DFT results

* beta-molybdenum disilicide [P6_222, hexagonal], interstitial zinc, under the most favourable growth conditions for the dopant, Δμ_Zn = 0 eV relative to the elemental phase: r²SCAN with HSE06 band edges (remark: an unsure finite-size correction; a lower state may be missing; not checked against measurements) charge-state +2 formation energy (E_F at the VB maximum) 5.41 eV, charge-state 0 formation energy (E_F at the VB maximum) 6.32 eV, charge-state -2 formation energy (E_F at the VB maximum) 7.46 eV, E_form (E_F at midgap) 5.94 eV
* zinc-blende InP [F-43m], O on P's site, in the growth that favours it most, with chemical potentials relative to the elements of -3.3 eV for O and -0.71 eV for P: r²SCAN+rVV10 with HSE06 band edges (remark: not checked against measurements) charge-state +1 formation energy (E_F at the VB maximum) 1.04 eV, charge-state -1 formation energy (E_F at the VB maximum) 3.19 eV, charge-state -2 formation energy (E_F at the VB maximum) 5.54 eV, E_form (E_F at midgap) 1.75 eV
* YAG (Y3Al5O12) [Ia-3d], W on Y's site, in the growth that favours it most, with chemical potentials relative to the elements of 0 eV for W and -5.2 eV for Y: r²SCAN with HSE06 band edges (remark: an unsure finite-size correction; not checked against measurements) charge-state +3 formation energy (E_F at the VB maximum) -6.03 eV
* tetragonal BTO [P4mm, tetragonal], tungsten incorporated on the titanium sublattice, under the most favourable growth conditions for the dopant, Δμ_W = 0 eV and Δμ_Ti = -3.43 eV relative to the elemental phases: r²SCAN with HSE06 band edges (remark: the perfect host is probably unstable at 0 K; not checked against measurements) charge-state +2 formation energy (E_F at the VB maximum) -5.80 eV, E_form (E_F at midgap) -2.50 eV
* wurtzite GaN [P63mc], F on N's site, in the growth that favours it most, with chemical potentials relative to the elements of -3.88 eV for F and -1.3 eV for N: r²SCAN with HSE06 band edges (remark: not checked against measurements) charge-state +2 formation energy (E_F at the VB maximum) -2.18 eV, charge-state 0 formation energy (E_F at the VB maximum) 3.13 eV, E_form (E_F at midgap) 1.03 eV
* orthorhombic Sb2Se3 [Pnma], Ga on Sb's site, on the 4c site with 5 Se neighbours at a mean 2.84 Å, in the growth that favours it most, with chemical potentials relative to the elements of -1.02 eV for Ga and 0 eV for Sb: r²SCAN+rVV10 with HSE06 band edges (remark: not checked against measurements) charge-state 0 formation energy (E_F at the VB maximum) 0.73 eV, E_form (E_F at midgap) 0.73 eV
* LiNbO3-type lithium tantalate, phosphorus incorporated on the oxygen sublattice, under the most favourable growth conditions for the dopant, Δμ_P = -0.2 eV and Δμ_O = -3.63 eV relative to the elemental phases: r²SCAN with HSE06 band edges (remark: not checked against measurements) charge-state +5 formation energy (E_F at the VB maximum) -13.75 eV, charge-state +4 formation energy (E_F at the VB maximum) -10.66 eV, charge-state +3 formation energy (E_F at the VB maximum) -7.59 eV, charge-state +2 formation energy (E_F at the VB maximum) -3.04 eV, charge-state +1 formation energy (E_F at the VB maximum) 0.39 eV, charge-state 0 formation energy (E_F at the VB maximum) 4.47 eV
* bixbyite indium(III) oxide, sulfur incorporated on the oxygen sublattice, μ_S = 0 eV and μ_O = 0 eV, referenced to the elements: r²SCAN with HSE06 band edges (remark: not checked against measurements) charge-state +2 formation energy (E_F at the VB maximum) 0.34 eV, charge-state +1 formation energy (E_F at the VB maximum) 2.15 eV, charge-state 0 formation energy (E_F at the VB maximum) 3.32 eV, E_form (E_F at midgap) 2.94 eV
* cuprite copper(I) oxide, chromium incorporated on the copper sublattice, under the most favourable growth conditions for the dopant, Δμ_Cr = -3.96 eV and Δμ_Cu = 0 eV relative to the elemental phases: r²SCAN with HSE06 band edges (remark: not checked against measurements) charge-state +1 formation energy (E_F at the VB maximum) 2.56 eV, charge-state 0 formation energy (E_F at the VB maximum) 3.57 eV, E_form (E_F at midgap) 3.57 eV
* zinc-blende gallium antimonide, nitrogen incorporated on the antimony sublattice, under the most favourable growth conditions for the dopant, Δμ_N = -1.03 eV and Δμ_Sb = -0.03 eV relative to the elemental phases: r²SCAN+rVV10 with HSE06 band edges (remark: an unsure finite-size correction; not checked against measurements) charge-state -1 formation energy (E_F at the VB maximum) 3.65 eV, charge-state -2 formation energy (E_F at the VB maximum) 4.30 eV
* t-zirconium dioxide, interstitial copper, under the most favourable growth conditions for the dopant, Δμ_Cu = 0 eV relative to the elemental phase: r²SCAN with HSE06 band edges (remark: a lower state may be missing; not checked against measurements) charge-state +3 formation energy (E_F at the VB maximum) -3.68 eV, charge-state +2 formation energy (E_F at the VB maximum) -2.23 eV, charge-state +1 formation energy (E_F at the VB maximum) 0.00 eV, charge-state -1 formation energy (E_F at the VB maximum) 10.04 eV, E_form (E_F at midgap) 2.85 eV
* tungsten(VI) oxide (WO3) [P2_1/c, monoclinic], interstitial magnesium, under the most favourable growth conditions for the dopant, Δμ_Mg = -4.37 eV relative to the elemental phase: r²SCAN with HSE06 band edges (remark: a lower state may be missing; not checked against measurements) charge-state +2 formation energy (E_F at the VB maximum) -4.62 eV, E_form (E_F at midgap) -1.51 eV
* zinc-blende boron phosphide [F-43m, cubic], interstitial tantalum, under the most favourable growth conditions for the dopant, Δμ_Ta = -1.48 eV relative to the elemental phase: r²SCAN with HSE06 band edges (remark: a lower state may be missing; the defect may not keep this charge in a larger cell; an unsure finite-size correction; not checked against measurements) charge-state +3 formation energy (E_F at the VB maximum) 7.63 eV
* alpha-TeO2 [P41212], Mo on Te's site, in the growth that favours it most, with chemical potentials relative to the elements of -3.62 eV for Mo and 0 eV for Te: r²SCAN with HSE06 band edges (remark: not checked against measurements) charge-state +2 formation energy (E_F at the VB maximum) -2.35 eV, charge-state +1 formation energy (E_F at the VB maximum) -0.06 eV, charge-state 0 formation energy (E_F at the VB maximum) 1.95 eV, charge-state -1 formation energy (E_F at the VB maximum) 4.73 eV, charge-state -2 formation energy (E_F at the VB maximum) 8.14 eV, E_form (E_F at midgap) 1.81 eV
* 4H-silicon carbide, magnesium incorporated on the carbon sublattice, Wyckoff site 2a, coordination number 4 with Si ligands, mean distance 1.89 Å, optimal growth conditions for this dopant, elemental-referenced chemical potentials -0.31 eV (Mg) and -0.59 eV (C): r²SCAN with HSE06 band edges (remark: an unsure finite-size correction; not checked against measurements) charge-state +4 formation energy (E_F at the VB maximum) 2.99 eV, charge-state +3 formation energy (E_F at the VB maximum) 3.78 eV
* monoclinic hafnia [P2_1/c, monoclinic], potassium incorporated on the hafnium sublattice, under the most favourable growth conditions for the dopant, Δμ_K = -2.19 eV and Δμ_Hf = -9.21 eV relative to the elemental phases: r²SCAN with HSE06 band edges + a polaron self-interaction correction (remark: not checked against measurements) charge-state -2 formation energy (E_F at the VB maximum) 8.63 eV
* ScAl7N8 [Cm], interstitial Co, an ordered alloy, in the growth that favours it most, with chemical potentials relative to the elements of 0 eV for Co: r²SCAN with HSE06 band edges (remark: a lower state may be missing; an unsure finite-size correction; not checked against measurements) charge-state +3 formation energy (E_F at the VB maximum) -1.97 eV
* cubic dysprosia, interstitial tungsten, each chemical potential set to the energy per atom of the pure element: HSE06 (remark: a lower state may be missing; an unsure finite-size correction; a hybrid suits this metal reservoir poorly; the guest's 4f shell is frozen; not checked against measurements) charge-state +6 formation energy (E_F at the VB maximum) -9.16 eV
* BN [F-43m], interstitial Cu, in the growth that favours it most, with chemical potentials relative to the elements of 0 eV for Cu: r²SCAN with HSE06 band edges (remark: a lower state may be missing; not checked against measurements) charge-state +2 formation energy (E_F at the VB maximum) 10.14 eV, charge-state +1 formation energy (E_F at the VB maximum) 10.54 eV, charge-state 0 formation energy (E_F at the VB maximum) 15.22 eV, E_form (E_F at midgap) 13.43 eV
* cubic SrTiO3 [Pm-3m], B on Ti's site, in the growth that favours it most, with chemical potentials relative to the elements of -5.13 eV for B and -8.26 eV for Ti: r²SCAN with HSE06 band edges (remark: not checked against measurements) charge-state +3 formation energy (E_F at the VB maximum) -0.20 eV, charge-state +2 formation energy (E_F at the VB maximum) 0.91 eV, charge-state +1 formation energy (E_F at the VB maximum) 2.02 eV, charge-state -1 formation energy (E_F at the VB maximum) 3.60 eV, E_form (E_F at midgap) 1.93 eV
* CuAu-ordered Ga0.5Al0.5As [P-4m2, tetragonal], tungsten incorporated on the gallium sublattice, ordered alloy, under the most favorable growth conditions for the defect, Δμ_W = 0 eV and Δμ_Ga = -0.75 eV relative to the elemental phases: r²SCAN with HSE06 band edges (remark: the defect may not keep this charge in a larger cell; not checked against measurements) charge-state -2 formation energy (E_F at the VB maximum) 7.07 eV
* B-tantala [C2/c, monoclinic], interstitial potassium, under the most favourable growth conditions for the dopant, Δμ_K = -2.1 eV relative to the elemental phase: r²SCAN with HSE06 band edges (remark: a lower state may be missing; not checked against measurements) charge-state +1 formation energy (E_F at the VB maximum) -0.26 eV, charge-state 0 formation energy (E_F at the VB maximum) 4.45 eV, E_form (E_F at midgap) 2.11 eV
* diamond-cubic germanium [Fd-3m, cubic], interstitial tantalum, under the most favourable growth conditions for the dopant, Δμ_Ta = -0.67 eV relative to the elemental phase: r²SCAN with HSE06 band edges (remark: an unsure finite-size correction; a lower state may be missing; not checked against measurements) charge-state +3 formation energy (E_F at the VB maximum) 4.47 eV, charge-state +2 formation energy (E_F at the VB maximum) 4.34 eV, charge-state +1 formation energy (E_F at the VB maximum) 4.51 eV, charge-state 0 formation energy (E_F at the VB maximum) 5.03 eV, charge-state -1 formation energy (E_F at the VB maximum) 6.79 eV, charge-state -2 formation energy (E_F at the VB maximum) 7.28 eV
* α-SnO [P4/nmm], interstitial Ti, in the growth that favours it most, with chemical potentials relative to the elements of -4.3 eV for Ti: r²SCAN+rVV10 with HSE06 band edges (remark: an unsure finite-size correction; a lower state may be missing; not checked against measurements) charge-state +2 formation energy (E_F at the VB maximum) 4.15 eV, charge-state +1 formation energy (E_F at the VB maximum) 4.29 eV, E_form (E_F at midgap) 4.42 eV